| compound | space group | system | theory | remark | result | observed |
|---|---|---|---|---|---|---|
| ScYN₂ | I4₁/amd, No. 141 | - | GGA-PBE | - | elastic constant C44 107.2 GPa; Poisson's ratio (Hill average) 0.222; longitudinal speed of sound in a polycrystal 8.091 km/s; transverse speed of sound in a polycrystal 4.836 km/s; elastic Debye temperature 674.5 K | - |
| Ru₂GeSi | P2₁, No. 4 | - | GGA-PBEsol | - | lattice constant a 4.755 Å; lattice constant b 4.763 Å; lattice constant c 4.770 Å; density 9.312 g/cm³; mean distance to the nearest neighbour 2.411 Å; β of the conventional cell 90.95 ° | - |
| CrRb₂F₆ | Fm3̄m, No. 225 | - | GGA-PBEsol | - | magnetic moment 0.22 μB/atom | - |
| FeRuSr₄O₈ | Cmmm, No. 65 | - | PBE+U | - | magnetic moment 0.00 μB/atom | - |
| GeTe | - | sheet, +1% biaxial strain in its plane | r²SCAN | - | lowest optical phonon at the zone centre (negative if imaginary) 61.80 cm⁻¹ | - |
| Al₈In₂P₅Sb₅ | Cm, No. 8 | +3% uniaxial strain along [010] | mBJ | - | hole mass (harmonic mean over directions) 0.402 m_e | - |
| MgSnS2 | P4/nmm | - | rVV10 | - | formation energy -0.84 eV/atom | - |
| BiBPAs | R3m, No. 160 | - | GGA-PBEsol | - | density of states at the Fermi level 0.360 states/eV per atom | - |
| rock-salt SrS | Fm-3m | +3% uniaxial strain along [001], other dimensions held | PBEsol+D3(BJ) | without LO-TO splitting | highest zone-center phonon 203 cm-1 | unstrained SrS (Fm-3m): zone-centre TO phonon 185 cm⁻¹ |
| AlInCu₂O₄ | P3̄m1, No. 164 | - | B3LYP | - | calculated band gap 2.40 eV | - |
| WZ indium monophosphide | - | -2% biaxial strain in the (0001) plane | PET-OMAD-S+D3(BJ) (machine-learned potential) | - | lowest optical phonon at the zone centre (negative if imaginary) 45.55 cm⁻¹ | - |
| Lu₃NTe₃ | P6̄2m, No. 189 | - | PET-OMat-S (machine-learned potential) | without LO-TO splitting | highest zone-center phonon 665 cm-1 | - |
| Cd₃SnSe₂Te₂ | P4mm, No. 99 | +1% biaxial strain in the (001) plane | DFT-LDA | - | volume 25.5 Å³/atom | - |
| cubic monostrontium ruthenate | Pm3̄m, No. 221 | - | PW91 | - | magnetic moment 0.36 μB/atom | SrRuO3 (orthorhombic perovskite, Pnma): saturation moment per atom 0.28 μB |
| V₃CrO₆ | R3, No. 146 | - | GGA-PBE | - | volume 10.0 Å³/atom | - |
| barium difluoride (BaF₂) | Fm3̄m, No. 225 | on the lattice of SrF2 | r2SCAN+rVV10 | - | lowest optical phonon at the zone centre (negative if imaginary) 313.3 cm⁻¹ | - |